At the r²SCAN level, MoCrAs2 (Pmc2_1, orthorhombic) shows a formation energy of -0.27 eV per atom.
At the r²SCAN level, YRuRhP2 (I-4m2, tetragonal) shows a shear modulus of 103 GPa, a Young's modulus of 259 GPa, a Poisson ratio of 0.26, a density of 7.65 g/cm³, a hydrostatic bulk modulus of 182 GPa and a universal anisotropy index of 0.17.
According to r²SCAN, TiIrGa (P-62m, hexagonal) has a colour CIELAB (L*) of 80, a colour CIELAB (a*) of -2, a colour CIELAB (b*) of 2 and a colour CIELAB (C*) of 3.
According to r²SCAN, Ba2PdCu3Sb4 (P-4m2, tetragonal) has a unscreened plasma energy of free electrons of 4.15 eV, a least unscreened plasma energy over polarisations of 2.52 eV, a lowest plasmon of 12.26 eV, a sunlight absorbed by an opaque piece of 46 %, a daylight through a 10 nm film of 44 % and a width of hyperbolic range of 0.00 eV.
At the HSE06 level, CuMg2F6 (Cmce) shows a calculated least direct gap of 5.48 eV.
At the r²SCAN level, Ta6Mo (C2/m, monoclinic) shows a states at the Fermi level of 1.04 per eV per atom.
At the r2SCAN+rVV10 level, NH4PO2N2H4 (P21/c) shows a bulk over shear modulus of 3.05, a longitudinal sound speed of 4.90 km/s, a transverse sound speed of 2.34 km/s, a mean sound speed of 2.63 km/s, a Debye temperature of 386 K and a minimum lattice thermal conductivity of 1.3 W/(m K).
At the r2SCAN+rVV10 level, the Mössbauer hyperfine parameters of 121Sb in SbP2O6F2 (P-3, trigonal) shows an isomer shift against InSb (Sb) of -3.52 mm/s, a quadrupole coupling (Sb) of -0.14 mm/s, a field gradient Vzz (Sb) of 0.31 ×10²¹ V/m² and a field gradient's asymmetry (Sb) of 0.00.